First-principles data

crystal  space group  case  functional  result
ScAl  R-3m  ε_biaxial = +4.5%, strain plane (111)  DFT (PBEsol)  a 4.943 Å; unit cell dimension c 5.762 Å
Sc₅In₂N₇  C2/m  oxygen substitutional on nitrogen (O_N) (next to 6 Sc), site fraction 1/14  DFT (PBE)  a 10.65 Å; length of lattice vector b 3.239 Å; unit cell dimension c 9.709 Å; average of the 6 shortest interatomic distances from the doping site 2.312 Å; relative change in volume per atom -0.169 %
Ga2AlSb3  P3m1  -  DFT (PBEsol)  a 4.317 Å; unit cell dimension c 21.35 Å
Ta₃W₂Cr₃N₄  P4mm  carbon substitutional on nitrogen (C_N) (next to 5 Ta and 1 W), doped with 25% carbon  DFT (PBE)  a 3.040 Å; unit cell dimension c 14.99 Å; average of the 6 shortest interatomic distances from the doping site 2.197 Å; relative change in volume per atom 0.765 %
Ag₂PbSnSe₄  I-4  -  DFT (PBEsol)  a 6.100 Å; unit cell dimension c 12.70 Å
Hg₂ZnTe₃  P1  antimony substitutional on tellurium (Sb_Te) (site 3 of 6), site fraction 1/12  r2SCAN meta-GGA  a 4.483 Å; length of lattice vector b 7.882 Å; unit cell dimension c 11.99 Å; average of the 4 shortest interatomic distances from the doping site 2.664 Å; relative change in volume per atom -0.491 %
ordered LiZnP₀.₅As₀.₅  R3m  silicon substitutional on phosphorus (Si_P), in-plane biaxial strain of +1.2%, (0001) orientation (pseudocubic {111}), 1-in-4 substitution  DFT (PBE)  a 4.196 Å; unit cell dimension c 20.23 Å; average of the 8 shortest interatomic distances from the doping site 2.528 Å; relative change in volume per atom 0.144 %
rhombohedral As  -  substitutional tin atom (Sn_As), site fraction 1/32  DFT (PBEsol)  a 3.787 Å; unit cell dimension c 10.17 Å; average of the 3 shortest interatomic distances from the doping site 2.689 Å; relative change in volume per atom 0.562 %
ZrMoN₂  P-6m2  -  DFT (PBEsol)  a 3.623 Å; unit cell dimension c 4.419 Å
Sn₃Se₄S₂  -  two-dimensional crystal  DFT (PBEsol)  a 6.489 Å; length of lattice vector b 11.24 Å; average nearest-neighbor distance 2.631 Å; distance between the outermost atomic planes 3.202 Å; average nearest-neighbor distance around Se (CN = 3) 2.700 Å
ordered TiSi₀.₅Ge₀.₅  P-6m2  -  DFT (PBEsol)  a 3.475 Å; unit cell dimension c 6.477 Å; density ρ 4.817 g/cm3; average nearest-neighbor distance 2.567 Å; min. internuclear distance 2.556 Å
FeNiB  Fmmm  -  DFT (PBEsol)  a 4.150 Å; length of lattice vector b 6.974 Å; unit cell dimension c 7.157 Å; density ρ 8.040 g/cm3; average nearest-neighbor distance 2.112 Å; min. internuclear distance 2.075 Å
ScBi₂FeO₆  R3  manganese substitutional on iron (Mn_Fe), site fraction 1/4  DFT (PBE)  a 5.688 Å; unit cell dimension c 14.41 Å; average of the 6 shortest interatomic distances from the doping site 2.071 Å; relative change in volume per atom -0.047 %
ordered CdS₀.₇₅Se₀.₂₅  R-3m  bromine substitutional on sulfur (Br_S) (site 2 of 2), site fraction 1/12  DFT (PBEsol)  a 3.882 Å; unit cell dimension c 37.95 Å; average of the 6 shortest interatomic distances from the doping site 2.885 Å; relative change in volume per atom 1.678 %
Nb2CSn MAX phase  P63/mmc  P substituting for C, 1 in 8  r2SCAN meta-GGA  a 3.315 Å; unit cell dimension c 13.71 Å; average of the 6 shortest interatomic distances from the doping site 2.374 Å; relative change in volume per atom 2.503 %
Ga₅Al₂PAs₆  Cm  silicon substitutional on aluminum (Si_Al) (site 2 of 2), site fraction 1/6  DFT (PBE)  a 7.011 Å; length of lattice vector b 4.048 Å; unit cell dimension c 23.12 Å; average of the 4 shortest interatomic distances from the doping site 2.431 Å; relative change in volume per atom 0.402 %